Simulation summary

Ti4CoNiP2 [Pm] by r²SCAN → unscreened plasma energy of free electrons 3.11 eV, least unscreened plasma energy over polarisations 2.27 eV, lowest plasmon 18.99 eV, sunlight absorbed by an opaque piece 44 %, daylight through a 10 nm film 23 %, width of hyperbolic range 0.00 eV
YNb2Ga2 [I4/mmm] by r²SCAN → unscreened plasma energy of free electrons 5.05 eV, least unscreened plasma energy over polarisations 4.28 eV, lowest plasmon 15.97 eV, sunlight absorbed by an opaque piece 45 %, daylight through a 10 nm film 23 %, width of hyperbolic range 0.00 eV